First-principles data

harmonic transition-state theory on optB88-vdW//rev-vdW-DF2 predicts that the elementary step Ru(cyclo[C(CHCH$_{3}$)CHCHCHCHCH])(CHD)* → Ru(CHD)* + cyclo[C(CHCH$_{3}$)CHCHCHCHCH]* over Ru(0001) (chd: 1,3-cyclohexadiene) (remark: the same calculation in rev-vdW-DF2 missed its lab check on barriers; the barrier may be too low, as DFT didn't follow the whole path) has a log10(k$_{rev}$/s⁻¹) at 300 °C, per site at unit coverages of 5.0.

harmonic transition-state theory on optB88-vdW//rev-vdW-DF2 predicts that the reaction Cu(CH3C(O)CHC(CH2)O)(P(CH3)3)* → Cu(P(CH3)3)* + CH3C(O)CHC(CH2)O* on Al/Cu-terminated η2-CuAl(001) (axes b < c < a) (remark: the same calculation in rev-vdW-DF2 missed its lab check on barriers) has a log10(k$_{rev}$/s⁻¹) at 300 °C, per site at unit coverages of 8.2.